Computed values

Crystal; System; Functional; Remark; Charge state stable throughout the band gap of amorphous InGaZnO4 [e]
an O vacancy with added F near the interface of amorphous SiO2 on amorphous InGaZnO4; 1.2 Å into the amorphous InGaZnO4 from interface 2; HSE06; "one site in one model; shallow levels aren't counted"; 1